Simulation summary

hcp Ru (11-22)[1-100] symmetric tilt grain boundary containing Mn, solute on the roomiest Ru site, 0.95 nm² of boundary per solute atom by r2SCAN meta-GGA (remark: this method missed its lab check) → segregation energy ΔE_seg from a bulk Ru substitutional site (negative if bound) -0.18 eV
Co at the Ru(0001)/Ta-terminated WC-type TaN(0001) coincidence interface, Γ = 1/1.01 atoms/nm², 16:13 interface supercell, twisted by 13.9°, TaN lattice strained 2.2% and 2.2% by r2SCAN meta-GGA (remark: not checked against measurements; an idealized interface, with no sites tried inside the TaN) → E_seg at the most favorable segregation site, relative to a substitutional site in bulk Ru (negative if bound) -0.57 eV